DFT results

1. WTeO6 (R-3), (10-10) surface, 4.4 Å film: HSEsol computed direct gap Eg,dir 2.549 eV